First-principles data

r2SCAN predicts that BiFe$_{2}$Y$_{6}$ (Immm) has a resistivity times mean free path along worst axis of 79.9 ×10⁻¹⁶ Ω m² and a spin polarisation of current of -4 %.
r2SCAN gives Ca$_{2}$MnPd$_{9}$ (P4/mmm) a resistivity times mean free path along worst axis of 18.2 ×10⁻¹⁶ Ω m² and a spin polarisation of current of 5 %.
r2SCAN predicts that GaMg$_{4}$Sr$_{2}$Zn$_{3}$ (P$\bar{4}$m2) has a resistivity times mean free path along worst axis of 27.1 ×10⁻¹⁶ Ω m².
r2SCAN predicts that Ca$_{3}$In$_{3}$NiSn$_{2}$ (P$\bar{6}$2m) has a resistivity times mean free path along worst axis of 32.7 ×10⁻¹⁶ Ω m².